| Crystal | Symmetry | System | Functional | Strain along the (001) plane normal [%] |
|---|---|---|---|---|
| MnFe2Ni9 | P4/mmm | +1.5% biaxial strain in the (001) plane | DFT (PBEsol) | -1.711 |
| tetragonal ThPd$_{2}$Si$_{2}$ | I4/mmm, No. 139 | +0.8% isotropic strain within the (001) plane | DFT (r2SCAN) | -0.865 |
| tetragonal BaPbSr$_{2}$Hf$_{4}$O$_{12}$ | I4/mmm, No. 139 | -0.5% isotropic strain within the (001) plane | DFT (r2SCAN) | 0.247 |
| tetragonal Na$_{2}$CaOF$_{2}$ | P4/mmm, No. 123 | -0.5% isotropic strain within the (001) plane | DFT (PBEsol) | 0.172 |
| tetragonal TiVO$_{4}$ | I$\bar{4}$m2, No. 119 | +1.5% isotropic strain within the (001) plane | DFT-LDA | -2.353 |
| chalcopyrite CdSnSb$_{2}$ | - | +1.5% isotropic strain within the (001) plane | DFT (r2SCAN) | -1.686 |
| tetragonal InGa$_{2}$N$_{3}$ | I$\bar{4}$m2, No. 119 | +1% isotropic strain within the (001) plane | DFT (PBEsol) | -1.164 |
| tetragonal FePtNi$_{6}$ | P4/mmm, No. 123 | +1.5% isotropic strain within the (001) plane | DFT (PBEsol) | -1.811 |
| tetragonal La$_{2}$Bi | I4/mmm, No. 139 | +1.5% isotropic strain within the (001) plane | DFT (PBEsol) | -0.951 |
| tetragonal ScAlN$_{2}$ | I4$_{1}$/amd, No. 141 | +0.8% isotropic strain within the (001) plane | DFT (PBEsol) | -0.468 |
| tetragonal HfWTe$_{8}$ | P422, No. 89 | -2.25% isotropic strain within the (001) plane | DFT (PBE) | 0.536 |
| tetragonal Ni$_{5}$Pd$_{3}$ | I4/mmm, No. 139 | +0.5% isotropic strain within the (001) plane | DFT (PBE) | -0.588 |
| AlPS2Te2 | C2 | +3% biaxial strain in the (001) plane | PBE+D3(BJ) | -4.064 |
| PtPdAu6 | P4/mmm | -1.2% biaxial strain in the (001) plane | DFT (PBE) | 2.057 |
| tetragonal TaNbRu$_{2}$ | P4/mmm, No. 123 | +0.8% isotropic strain within the (001) plane | DFT (PBEsol) | -0.999 |
| tetragonal MnCoPd$_{3}$Ni$_{3}$ | P$\bar{4}$m2, No. 115 | -1% isotropic strain within the (001) plane | DFT (PBE) | 1.155 |
| tetragonal CoNiSi$_{4}$ | P4/mmm, No. 123 | -2% isotropic strain within the (001) plane | DFT (PBEsol) | 2.419 |
| tetragonal Na$_{2}$NiCl$_{4}$ | I4$_{1}$/amd, No. 141 | +4.5% isotropic strain within the (001) plane | DFT (PBEsol) | -5.604 |
| BCT-zinc oxide | - | +0.5% isotropic strain within the (001) plane | DFT (PBE) | -0.486 |
| tetragonal Ba$_{2}$RuNbO$_{6}$ | P4/mmm, No. 123 | +1% isotropic strain within the (001) plane | DFT (PBE) | -0.521 |
| tetragonal SrPbTi$_{2}$O$_{6}$ | P4/mmm, No. 123 | +1% isotropic strain within the (001) plane | DFT (r2SCAN) | -0.690 |
| tetragonal In$_{3}$Al$_{2}$P$_{5}$ | I$\bar{4}$m2, No. 119 | -2% isotropic strain within the (001) plane | DFT (PBEsol) | 2.183 |
| tetragonal BaCaTi$_{2}$O$_{6}$ | P4/mmm, No. 123 | +1.5% isotropic strain within the (001) plane | DFT (PBEsol) | -0.884 |
| Ti3MoRuCo | P4mm | -1% biaxial strain in the (001) plane | DFT (PBE) | 0.716 |